With r2SCAN, we obtain for substitutional copper on the tin site (Cu_{Sn}) in SnHg3S4 (I-42m) (substituted fraction x = 1/4) an a of 5.952 Å, a lattice constant c of 11.95 Å, an average distance from the dopant site to its 4 nearest neighbors of 2.305 Å and an atomic volume change ΔΩ/Ω_0 of -4.801 %. Calculations on the (001) surface of Ag3Sn4 (C2/m) (16.6 Å film) with HSE06 yield a computed electronic band gap of 0.00 eV. With optB86b-vdW, we obtain for BaPb2Zr3O9 (C2) (remark: doubtful: it includes the strain energy of another functional's geometry) an energy of mixing ΔE_mix (reference states: PbZrO3 and BaZrO3, both in space group Amm2) of 2.930 meV atom⁻¹. Calculations on a (001)-oriented surface of gadolinium disulfide (P21/c) (film thickness 3.9 Å) with PET-OMat-S+D3(BJ) (machine-learned potential) yield a surface energy γ of 0.73 J/m2.